Computed values

Compound  Space group  Case  Functional  ΔHf [eV atom⁻¹]  expt.
lead cadmium selenide (Pb3CdSe4)  R-3m, No. 166  -  vdW-DF3-opt2  -0.54  -
scandium niobium carbide (ScNb3C4)  Cmmm, No. 65  -  r2SCAN meta-GGA  -0.73  -
AgAlS2 (silver aluminum sulfide)  P3m1, No. 156  -  r²SCAN+rVV10  -0.85  -
copper tantalum oxide (CuTaO3)  C2/m, No. 12  -  PBE0  -2.22  -
ordered K0.5Na0.5NbO3  Pm, No. 6  -  r2SCAN meta-GGA  -2.76  -
copper iron oxide (CuFeO3)  P2/m, No. 10  -  r²SCAN+U  -1.10  -
Bi3SbTe6  R-3m, No. 166  -  r²SCAN+rVV10  -0.24  -
Pb2P3O10  Cm, No. 8  -  r2SCAN meta-GGA  -2.04  -
ZnMoO4 (zinc molybdate)  P-1, No. 2  -  HSE06 hybrid DFT  -1.84  formation enthalpy -1139.7 kJ/mol
lithium iron oxide (Li5Fe7O12)  C2, No. 5  -  r²SCAN+U  -1.85  -
barium bismuth oxide (Ba6Bi3O)  Cmc21, No. 36  -  r²SCAN+rVV10  -1.40  -
Mn3O5(OH)  Pnma, No. 62  -  r2SCAN meta-GGA  -1.88  -
Na2Ti3O7-type lithium trititanate  -  -  r2SCAN meta-GGA  -3.08  -
TiTc2Bi  Fm-3m  -  r2SCAN meta-GGA  0.00  -
neodymium zinc phosphide (NdZn3P3)  P63/mmc, No. 194  -  HSE06 hybrid DFT  -0.73  -
PrLuO3 perovskite  -  -  r²SCANh  -3.74  -
ThNiSn  F-43m  -  r2SCAN meta-GGA  -0.73  -
pseudowollastonite-type SrGeO3  C2/c  -  r2SCAN meta-GGA  -2.52  -
praseodymium manganese germanide (PrMn2Ge2)  I4/mmm, No. 139  -  r2SCAN meta-GGA  -0.62  -
yttrium zirconium nitride (Y3Zr2N4)  P-3m1, No. 164  -  rev-vdW-DF2  -1.71  -
SrGe2 (strontium digermanide)  I41/amd, No. 141  spin polarization neglected  r2SCAN meta-GGA  -0.53  -
Na8Si7O18  R-3c  -  r2SCAN meta-GGA  -2.67  -
Ca3Ga3TaSi2O14 (CTGS)  P321, No. 150  -  r2SCAN meta-GGA  -2.90  -
ZnAlAsSe  R3m, No. 160  -  r2SCAN meta-GGA  -0.74  -
barium copper scandium oxide (Ba2CuScO4)  P4/mmm, No. 123  -  r2SCAN meta-GGA  -2.80  -
Fe3Al2Ge  P-3m1  -  r2SCAN meta-GGA  -0.06  -
Lu-Pt-Al compound LuPt2Al  P63/mmc, No. 194  -  r2SCAN meta-GGA  -1.27  -
LiInGe2Se6  Cc  -  HSEsol  -0.58  -
C15 HfW2  -  -  r2SCAN meta-GGA  -0.17  -
barium zirconium oxide (Ba6ZrO8)  Fm-3m, No. 225  -  HSE06 hybrid DFT  -2.81  -
CuMnO3F  C2/m, No. 12  -  r²SCAN+U+rVV10  -1.38  -
scandium gallium antimonide (Sc5Ga2Sb2)  Cmce, No. 64  -  r2SCAN meta-GGA  -0.90  -